{"compound": "abstraction Pt(CH3)2(CO)2(g) + CH3(g) → Pt(CH2)(CH3)(CO)2(g) + CH4(g)", "method": "transition-state theory with Eckart tunneling on ωB97M-V//ωB97X-D3(BJ)", "remark": "not checked against measurements", "log10(k∞/cm³ molecule⁻¹ s⁻¹) at 100 °C": -19.0, "log10(k∞/cm³ molecule⁻¹ s⁻¹) at 200 °C": -17.9, "log10(k∞/cm³ molecule⁻¹ s⁻¹) at 300 °C": -17.1, "log10(k∞/cm³ molecule⁻¹ s⁻¹) at 400 °C": -16.5}
{"compound": "non-crystalline In-Ga oxide of metal composition In:Ga = 2:1", "system": "O atom (bonded to 2 In and 1 Ga; 2.02 Å from the defect) at interstitial H (charge +1; as a hydroxyl; nearest metals Ga at 2.6 Å, In at 2.7 Å, In at 2.8 Å, In at 2.8 Å and Ga at 3.1 Å)", "method": "LAK on r²SCAN geometries", "remark": "such values missed their lab check; a learned potential made the glass", "¹⁷O QCC (C_Q) [MHz]": 3.69}
{"compound": "Al at the coincidence interface of Cu(111) with two sheets of 2H-MoS2", "system": "substituting on the most compressed Cu site, one solute atom per 1.04 nm², matched at 19:12 surface cells, rotated by 6.6°, MoS2 strained by -0.2% and -0.2%", "method": "r²SCAN+rVV10", "remark": "not checked against measurements; an idealized interface, with no sites tried inside the MoS2", "segregation energy ΔE_seg from a bulk Cu substitutional site (negative if bound) [eV]": 0.14}
{"compound": "gaseous Zr(NH2)", "system": "name: amidozirconium", "method": "binary-encounter-Bethe (BEB) theory on G0W0 levels//ωB97X-D3(BJ)", "remark": "not checked against measurements; a ground state's spin is unsure", "σ_max (total electron-impact ionization) [Å²]": 10.4, "electron energy at which the ionization cross section peaks [eV]": 51}
{"compound": "OH-terminated amorphous HfO2 (6.7 OH nm⁻²)", "system": "surface Hf atom (bonded to 6 O; 1.7 Å below the adsorbate-free surface's top heavy atom; one of 3 alike) beside reacted SiH2 (turned into H3OSi (with OH from the slab, on O)), adsorbate coverage of 0.84 per nm²", "method": "PBEsol ΔSCF on r²SCAN+rVV10 geometries", "remark": "its lab check passed, but had no case like this; one small patch, and a learned potential made the glass; other products may be lower; less sure, as electrons probably drifted into a level that the hole pulls down; less sure for a transition metal in a compound", "Hf 4f7/2 binding energy shift relative to the substrate peak [eV]": -0.43}
{"compound": "oxygen interstitial near the heterointerface of an amorphous La2O3 film on amorphous SiO2", "system": "a-La2O3 side, 3.2 Å from interface 1, nearest neighbors 4 La and 1 O (q = +2), 4 La (q = -2)", "method": "HSE06 hybrid DFT", "remark": "one site in one model; a metastable level; includes a wider rearrangement of the stack; the defect moves or rebonds away from this site; not converged with the cell's size; this method missed its lab check; includes rebonding", "mass-weighted structural difference between the equilibrium geometries in charge states +2 and +1 [amu^½ Å]": 5.5}
{"compound": "ditungsten carbide", "space_group": "P-31m", "system": "F_i diffusion, highest saddle point for diffusion in the (001) plane, F coordinated by 6 W and 3 C", "method": "r2SCAN meta-GGA", "Bader charge on F [e]": -0.85, "fluorine atomic volume V from Bader partitioning [Å^3]": 7.9}
{"compound": "aqueous MoO2(OH)-OMoO2OH + F⁻ reaction (Mo–O cleavage, MoO3 cluster model)", "system": "no additional explicit waters, 1 M etchant, path with the incoming group binding the metal first", "method": "ωB97M-V/SMD//B3LYP-D4", "remark": "this method missed its lab check; the vibrations don't confirm a saddle; the metal has fewer neighbors than in many solids, so may react far more easily than its film; the metal may hold too few waters; with so few waters the barrier may be far off; ωB97M-V's barriers on metals are below measured ones; forms with a further bridge, which can be much lower, were left out", "gas-phase ΔEel part of the activation Gibbs energy at 25 °C [kJ/mol]": 11.6, "continuum solvation contribution to ΔG‡ at 25 °C [kJ/mol]": 19.0, "zero-point energy contribution to the Gibbs free energy of activation at 25 °C [kJ/mol]": -8.9, "finite-temperature enthalpy correction to the Gibbs free energy barrier (without ZPVE) at 25 °C [kJ/mol]": -1.5, "entropic contribution (−TΔS‡) to the Gibbs free energy of activation at 25 °C [kJ/mol]": 2.6}
{"compound": "In2O3 with an amorphous structure", "system": "In atom (bonded to 6 O at 2.10 to 2.38 Å), non-defective cell, melt-quench realization 6", "method": "HSE06 on r²SCAN geometries", "remark": "such values missed their lab check, which had only other elements; a learned potential made the glass", "indium-115 quadrupolar coupling C_Q [MHz]": -234}
{"compound": "low-cristobalite SiO2(101) (single-silanol coverage: 4.9 nm⁻²)", "system": "band of the umbrella of CH3 bonded to O (2 modes per cell) at the reacting site after the step O-Hf(OMe)3* + H2S → O-Hf(OMe)2(SH)* + MeOH (earlier: Hf(OMe)4 monomer binds at O-H and loses OMe as MeOH), cell area 1.6 nm²", "method": "rev-vdW-DF2", "remark": "not checked against measurements; the product may have lower forms", "infrared intensity per cell for polarization perpendicular to the surface [km/mol]": 0.3}
{"compound": "added chlorine atom in amorphous Ru72B28", "system": "mean of the model structures", "method": "r2SCAN meta-GGA", "remark": "not checked against measurements; a most stable site has a host atom moved to another place, and a lower one may have been missed; a site's energy may be too low, if the glass itself settled; a cell of the glass isn't fully settled; a learned potential made the glass", "zero-point vibrational correction to the heat of solution at the most favorable site, from Cl2 gas [eV]": 0.04}
{"compound": "CH2CHCHCH2 adspecies on the Al termination of Ni2Al3(10-11)", "method": "RPBE//rev-vdW-DF2", "remark": "the same calculation in rev-vdW-DF2 missed its lab check on binding energies", "adsorption Gibbs free energy ΔG_ads(T, p) at T = 200 °C and p = 10 Pa, harmonic approximation [eV]": -0.33, "adsorption Gibbs free energy ΔG_ads(T, p) at T = 300 °C and p = 10 Pa, harmonic approximation [eV]": -0.04, "adsorption Gibbs free energy ΔG_ads(T, p) at T = 400 °C and p = 10 Pa, harmonic approximation [eV]": 0.23}
{"compound": "cobalt interstitial in amorphous Ta3N5", "system": "defect charge +3, energetically preferred site of each cell, arithmetic mean over cells", "method": "r2SCAN meta-GGA", "remark": "a learned potential made the glass", "Bader charge of Co [e]": 1.10, "net spin moment [μ_B]": 0.0}
{"compound": "near-interface V_As in a pseudomorphic Al0.25Ga0.75As/GaAs(001) heterostructure", "system": "9.2 Å deep in GaAs, measured from interface 1, 4-fold coordinated by Ga", "method": "HSE06 hybrid DFT", "remark": "one site in one model; the defect moves or rebonds away from this site", "total spin magnetic moment (q = -2) [μ_B]": 1, "shortest Ga-Ga distance across the vacancy in charge state -2 [Å]": 2.47, "highest Hirshfeld atomic spin density, on Ga, q = -2 [μ_B]": 0.19}
{"compound": "HfZrO4", "space_group": "Pc", "system": "C on O's site next to Y on Zr's site, polar orthorhombic phase, Hf and Zr in alternate (001) planes, charge -1, on the O site with 2 Hf at 2.13 to 2.25 Å and 2 Zr at 2.13 to 2.26 Å, atom: Y with 7 O at 2.21 to 2.92 Å and 1 C at 2.45 Å, part of the defect", "method": "r²SCAN ΔSCF", "remark": "such values missed their lab check, which had only other elements", "Y 3d core-level binding energy shift relative to substitutional Y on the Hf site in charge state -1 [eV]": 0.14, "initial-state Y 3d binding-energy shift with respect to the Y_Hf defect with charge -1 [eV]": 0.38, "final-state screening term in ΔEB(Y 3d) relative to Y_Hf(q = -1) [eV]": -0.24}
{"compound": "InP", "space_group": "F-43m", "system": "interstitial Cu at the In core of the perfect 60° dislocation, Burgers vector 1/2⟨110⟩, line along ⟨110⟩, glide plane (111), core structure: glide set, with a 5/7 ring and a single period, one defect per 16.7 Å of line", "method": "r2SCAN meta-GGA", "remark": "not checked against measurements; includes the potential of a charged line, which depends on the cell", "+1/-1 charge-state transition energy at the dislocation core, referenced to the bulk valence band edge [eV]": 0.66}